Computed values

K3O [C2/m] | r²SCAN+rVV10 | ΔE_f: -0.89 eV/atom
Ti2AgAl3 [R-3m] | DFT-r2SCAN | ΔE_f: -0.32 eV/atom
Ba3TiSn2O9 [P-3m1] | GW (G0W0@r²SCAN) | calculated energy gap: 4.68 eV
YAg5Al2 [Immm] | DFT-r2SCAN | electric field gradient V_zz at Y: -4.82 ×10²¹ V/m² | Y quadrupolar asymmetry parameter η_Q: 0.04 | electric field gradient V_zz at Al: 2.15 ×10²¹ V/m² | Al quadrupolar asymmetry parameter η_Q: 0.70 | size of the Al NMR quadrupolar coupling C_Q: 7.64 MHz | frequency of the uppermost Al NQR line: 2.12 MHz